Computed values

PBEsol ΔSCF on r2SCAN+rVV10 geometries predicts that a surface O atom (bonded to 2 Ga, and to Si of the adsorbate; level with the adsorbate-free surface's top heavy atom; one of 2 alike) beside reacted SiH2Cl2 (split into SiH2 (on O) and 2 × Cl (on Ga)) on clean (010) surface of β-Ga2O3 (surface coverage 0.73 nm⁻²) (remark: its lab check passed, but had no case like this; the surface is metastable, as it has a lower form; other products may be lower) has an O 1s BE (vs. E_vac of the adsorbate-free surface, one-point calibration to experiment) of 537.82 eV and a ΔBE(O 1s) vs. the substrate peak of 1.40 eV.
PBEsol ΔSCF on r2SCAN+rVV10 geometries gives an O atom (in O2; bonded to O, and to Si of the surface) of reacted O2 (turned into CH3O2 (with CH3 from the slab, on Si)) on amorphous SiO2 terminated with 2.1 OSiMe3 and 2.1 OH per nm² (surface coverage 0.69 nm⁻²) (remark: its lab check passed, but had no case like this; one small patch, and a learned potential made the glass; the surface is metastable, as it has a lower form; other products may be lower) an O 1s BE (vs. E_vac of the adsorbate-free surface, one-point calibration to experiment) of 537.66 eV and a ΔBE(O 1s) vs. the substrate peak of 0.12 eV.
r2SCAN ΔSCF on r2SCAN+rVV10 geometries gives a surface O atom (bonded to 2 Hf, and to C of the adsorbate; 0.2 Å above the adsorbate-free surface's top heavy atom; one of 2 alike) beside intact adsorbed CoCp(CO)2 on bare monoclinic HfO2(001) (coverage 0.95 per nm²) (remark: its lab check passed, but had no case like this; the surface is metastable, as it has a lower form; a bond of the surface opens; less sure, as electrons probably drifted into a level that the hole pulls down) an O 1s BE (vs. E_vac of the adsorbate-free surface, one-point calibration to experiment) of 537.33 eV, a ΔBE(O 1s) vs. the substrate peak of 1.29 eV and a ΔBE_final(O 1s) vs. substrate peak of 0.27 eV.
HSE06 ΔSCF on r2SCAN+rVV10 geometries gives an O atom (in C8H20N2OTa; bonded to H and Ta) of the adsorbed product of the step O-Ta(NtBu)(NEt2)2* + H2O → O-Ta(NtBu)(NEt2)(OH)* + HNEt2 (earlier: Ta(NtBu)(NEt2)3 binds at O-H and loses NEt2 as HNEt2) on amorphous Ta2O5 bearing 4.7 OH groups per square nanometer (surface coverage 0.79 nm⁻²) (remark: its lab check passed, but had no case like this; one small patch, and a learned potential made the glass; the surface is metastable, as it has a lower form; the product may have lower forms) an O 1s BE (vs. E_vac of the adsorbate-free surface, one-point calibration to experiment) of 536.96 eV and a ΔBE(O 1s) vs. the substrate peak of 1.64 eV.
PBEsol ΔSCF on r2SCAN+rVV10 geometries predicts that a surface O atom (bonded to H and 2 Ti; 1.0 Å below the adsorbate-free surface's top heavy atom) beside the adsorbed product of the step O-TiBr3* + H2O → O-TiBr2(OH)* + HBr (earlier: TiBr4 binds at O-H and loses Br as HBr) on hydroxylated anatase TiO2(001) surface (4.7 terminal OH/nm²) (surface coverage 0.78 nm⁻²) (remark: its lab check passed, but had no case like this; the real surface's full reconstruction is left out; the product may have lower forms) has an O 1s BE (vs. E_vac of the adsorbate-free surface, one-point calibration to experiment) of 536.97 eV and a ΔBE(O 1s) vs. the substrate peak of 1.28 eV.
PBEsol ΔSCF on r2SCAN+rVV10 geometries predicts that an O atom (bonded to C and Si) of intact adsorbed (3-aminopropyl)triethoxysilane on adsorbate-free Mo (110) facet (surface coverage 0.65 nm⁻²) (remark: its lab check passed, but had no case like this; the hole is probably overscreened in this small cell; a charge-transfer final state, so the main line may lie higher) has an O 1s binding energy (referenced to the Fermi level, calibrated to one measured line) of 533.02 eV.
PBEsol ΔSCF on r2SCAN+rVV10 geometries predicts that an O atom (bonded to H and C; donating an H bond to N) of intact adsorbed hexafluoroacetylacetone (enol) on clean (10-10)-oriented AlN surface (surface coverage 1.08 nm⁻²) (remark: its lab check passed, but had no case like this; at best metastable, as a reacted form is lower) has an O 1s BE (vs. E_vac of the adsorbate-free surface, one-point calibration to experiment) of 537.20 eV.
r2SCAN ΔSCF on r2SCAN+rVV10 geometries gives a surface O atom (bonded to W of the adsorbate; 2.3 Å above the adsorbate-free surface's top heavy atom) beside the adsorbed product of the step WF5* → WF4* + F* (earlier: WF6 dissociates at its bond to F) on clean (-111) face of ZrO2 in the monoclinic phase (surface coverage 0.75 nm⁻²) (remark: its lab check passed, but had no case like this; the product may have lower forms) an O 1s BE (vs. E_vac of the adsorbate-free surface, one-point calibration to experiment) of 536.62 eV, a ΔBE(O 1s) vs. the substrate peak of 1.47 eV, an O 1s initial-state shift vs. the substrate line of 1.03 eV and a ΔBE_final(O 1s) vs. substrate peak of 0.44 eV.
HSE06 ΔSCF on r2SCAN+rVV10 geometries gives a surface O atom (bonded to 3 La, and to Hf of the adsorbate; 0.2 Å above the adsorbate-free surface's top heavy atom) beside intact adsorbed Hf(NMe2)4 on pristine hexagonal La2O3(0001) (surface coverage 0.83 nm⁻²) (remark: its lab check passed, but had no case like this; a little less sure, as it converged slowly) an O 1s BE (vs. E_vac of the adsorbate-free surface, one-point calibration to experiment) of 533.81 eV.
PBEsol ΔSCF on r2SCAN+rVV10 geometries predicts that a surface O atom (bonded to 2 Al, and to Al of the adsorbate; 2.2 Å below the adsorbate-free surface's top heavy atom) beside the adsorbed product of the step O-H* + AlMe3 → O-AlMe2* + CH4 on amorphous Al2O3 bearing 7.2 OH groups per square nanometer (surface coverage 0.90 nm⁻²) (remark: its lab check passed, but had no case like this; one small patch, and a learned potential made the glass; the surface is metastable, as it has a lower form; the product may have lower forms) has an O 1s BE (vs. E_vac of the adsorbate-free surface, one-point calibration to experiment) of 536.65 eV and a ΔBE(O 1s) vs. the substrate peak of 0.61 eV.
PBEsol ΔSCF on r2SCAN+rVV10 geometries predicts that an O atom (in C6H15O3Si; bonded to C and Si; one of 3 alike) of reacted Si(OEt)4 (split into C6H15FO3Si (with F from the slab, with no bond to the surface) and C2H5O (on Si)) on dimerized Si(100) (2×1) with a monolayer of F, one on each dimer atom (surface coverage 0.85 nm⁻²) (remark: its lab check passed, but had no case like this; other products may be lower) has an O 1s BE (vs. E_vac of the adsorbate-free surface, one-point calibration to experiment) of 537.69 eV.
PBEsol ΔSCF on r2SCAN geometries predicts that an O atom (bonded to 2 Hf at 2.01 to 2.02 Å and 1 Ti at 2.13 Å; 2.9 Å from the defect's centre; 2.1 Å into the monoclinic HfO2(001) from the electrode's outer plane) at interstitial C (0.5 Å outside the electrode's outer plane) in a stack of monoclinic-phase HfO2(001) capacitor with Ti3AlC(001) electrodes (remark: atoms' shifts narrowly missed their lab check; one small model of the interface; the stack's own moments are left out; the oxide's binding energies are probably too high) has an O 1s BE (vs. E_F, calibrated to one measured line) of 530.90 eV.
RPBE ΔSCF on r2SCAN+rVV10 geometries gives an O atom (bonded to C and Ti, and to Ir of the surface; one of 3 alike) of intact adsorbed Ti(OMe)4 on bare Ir(111) (coverage 0.98 per nm²) (remark: its lab check passed, but had no case like this) an O 1s binding energy (referenced to the Fermi level, calibrated to one measured line) of 530.92 eV.
r2SCAN ΔSCF on r2SCAN+rVV10 geometries predicts that an O atom (in C2HF3O2; bonded to H and C; accepting an H bond from O) of reacted CF3COOH (inserted into a surface Si-N bond) on amorphous Si2N2O surface bearing 1.7 NH2, 3.4 OH and 3.4 NH nm⁻² (surface coverage 0.85 nm⁻²) (remark: its lab check passed, but had no case like this; one small patch, and a learned potential made the glass; the surface is metastable, as it has a lower form; other products may be lower) has an O 1s BE (vs. E_vac of the adsorbate-free surface, one-point calibration to experiment) of 538.72 eV, a ΔBE(O 1s) vs. the substrate peak of 2.37 eV, an O 1s initial-state shift vs. the substrate line of 1.39 eV and a ΔBE_final(O 1s) vs. substrate peak of 0.98 eV.
RPBE ΔSCF on r2SCAN+rVV10 geometries gives an O atom (in C9H21O3Ti; bonded to C and Ti, and to Ti of the surface; one of 3 alike) of the adsorbed product of the step Ti(OiPr)4 → Ti(OiPr)3* + OiPr* on bare TiN(100) (coverage 0.86 per nm²) (remark: its lab check passed, but had no case like this; not fully relaxed in its magnetic state; the product may have lower forms; the hole is probably overscreened in this small cell) an O 1s binding energy (referenced to the Fermi level, calibrated to one measured line) of 532.21 eV.
r2SCAN ΔSCF on r2SCAN+rVV10 geometries gives a surface O atom (bonded to 3 In, and to In of the adsorbate; 0.4 Å below the adsorbate-free surface's top heavy atom) beside the adsorbed product of the step O-InMe2* + H2O → O-InMe(OH)* + CH4 (earlier: InMe3 binds at O-H and loses Me as CH4) on hydroxylated bixbyite In2O3(111), with 3.4 bridging OH per nm² (coverage 0.56 per nm²) (remark: its lab check passed, but had no case like this; the product may have lower forms) an O 1s BE (vs. E_vac of the adsorbate-free surface, one-point calibration to experiment) of 534.23 eV, a ΔBE(O 1s) vs. the substrate peak of 0.36 eV, an O 1s initial-state shift vs. the substrate line of 0.20 eV and a ΔBE_final(O 1s) vs. substrate peak of 0.16 eV.
r2SCAN ΔSCF on r2SCAN+rVV10 geometries gives an O atom (bonded to C and Al, and to Cu of the surface) of intact adsorbed AlMe2(OiPr) on adsorbate-free Cu (111) facet (surface coverage 0.67 nm⁻²) (remark: its lab check passed, but had no case like this) an O 1s binding energy (referenced to the Fermi level, calibrated to one measured line) of 530.86 eV.
LAK ΔSCF on r2SCAN geometries gives an O atom (bonded to 2 Ti at 2.02 Å and 2 Zr at 2.08 to 2.80 Å; 2.3 Å from the defect's centre; 1.4 Å outside the electrode's outer plane that the polarization points away from) at interstitial F (2.1 Å into the orthorhombic Hf0.5Zr0.5O2 from the electrode's outer plane that the polarization points away from) in a stack of TiN(111)–orthorhombic Hf0.5Zr0.5O2–TiN(111) sandwich structure with its oxygen content raised by 5.6 atoms/nm² (remark: atoms' shifts narrowly missed their lab check; one small model of the interface; the oxide has a head-to-head domain wall; the oxide's binding energies are probably too high) an O 1s BE (vs. E_F, calibrated to one measured line) of 530.39 eV.
PBEsol ΔSCF on r2SCAN+rVV10 geometries predicts that a surface O atom (bonded to H and Zn, and to Mg of the adsorbate; 0.1 Å above the adsorbate-free surface's top heavy atom) beside the adsorbed product of the step O-H* + MgCp2 → O-Mg(C5H5)* + CpH on hydroxylated wurtzite ZnO(10-10), with 3.0 terminal OH, 3.0 bridging OH and 3.0 H2O per nm² (coverage 0.75 per nm²) (remark: its lab check passed, but had no case like this; the product may have lower forms) has an O 1s BE (vs. E_vac of the adsorbate-free surface, one-point calibration to experiment) of 536.00 eV and a ΔBE(O 1s) vs. the substrate peak of 0.95 eV.
LAK ΔSCF on r2SCAN geometries predicts that an O atom (bonded to 1 Si at 1.62 Å and 1 La at 2.20 Å with an angle of 149°; bonded to the added La; 3.7 Å into the amorphous SiO2 from the electrode's outer plane) at La on Si's site (2.9 Å into the amorphous SiO2 from the electrode's outer plane) in a stack of TiN(001)/amorphous SiO2/TiN(001) with an excess of 1.7 O atoms nm⁻² (remark: atoms' shifts narrowly missed their lab check; one small model of the interface; atoms move off their sites; the oxide's binding energies are probably too high) has an O 1s BE (vs. E_F, calibrated to one measured line) of 530.65 eV.
PBEsol ΔSCF on r2SCAN+rVV10 geometries gives an O atom (bonded to C and Ti, and to Si of the surface; one of 2 alike) of intact adsorbed Ti(OiPr)4 on clean (0001) surface of β-Si3N4 (surface coverage 0.67 nm⁻²) (remark: its lab check passed, but had no case like this; the surface is metastable, as it has a lower form) an O 1s BE (vs. E_vac of the adsorbate-free surface, one-point calibration to experiment) of 538.42 eV.
RPBE ΔSCF on r2SCAN+rVV10 geometries gives an O atom (bonded to C and Hf) of intact adsorbed Hf(OEt)4 on adsorbate-free Ru (0001) facet (surface coverage 0.63 nm⁻²) (remark: its lab check passed, but had no case like this) an O 1s binding energy (referenced to the Fermi level, calibrated to one measured line) of 531.13 eV.
PBEsol ΔSCF on r2SCAN+rVV10 geometries gives an O atom (bonded to C and Al, and to Ga of the surface) of intact adsorbed AlMe2(OiPr) on clean (10-10)-oriented GaN surface (surface coverage 1.01 nm⁻²) (remark: its lab check passed, but had no case like this; at best metastable, as a reacted form is lower) an O 1s BE (vs. E_vac of the adsorbate-free surface, one-point calibration to experiment) of 536.83 eV.
r2SCAN ΔSCF on r2SCAN+rVV10 geometries predicts that a surface O atom (bonded to H and 3 Y; 0.3 Å below the adsorbate-free surface's top heavy atom) beside reacted SiMe3Cl (split into C3H9Si (on O) and Cl (on Y)) on bixbyite (Ia-3) Y2O3 with a hydroxylated (111) face carrying bridging OH at an areal density of 3.1 nm⁻² (surface coverage 0.52 nm⁻²) (remark: its lab check passed, but had no case like this; other products may be lower) has an O 1s BE (vs. E_vac of the adsorbate-free surface, one-point calibration to experiment) of 535.98 eV, a ΔBE(O 1s) vs. the substrate peak of 3.09 eV, an O 1s initial-state shift vs. the substrate line of 1.82 eV and a ΔBE_final(O 1s) vs. substrate peak of 1.27 eV.